Compound, Case, Functional, Remark, Initial-state contribution to the O 1s binding energy shift from the average over O atoms in the defect-free film [eV], Change in the atom's initial-state O 1s binding energy on introducing the defect [eV]
InGaZnO₄ with an amorphous structure, "O atom (bonded to 1 In and 2 Zn; to 1 In and 3 Zn without the defect; 3.75 Å from the defect) at an O vacancy holding one H (charge +1; as H on metal; the missing O was bonded to 1 Ga and 2 Zn; nearest metals Zn at 1.9 Å, Zn at 2.1 Å, Ga at 2.1 Å, Zn at 2.8 Å and In at 3.3 Å)", r²SCAN, "not checked against measurements; a learned potential made the glass; includes a lasting rearrangement of the glass; without the cell's charged background, about 0.2 eV higher per unit of positive charge; with the core hole its sign may differ", -0.47, -0.67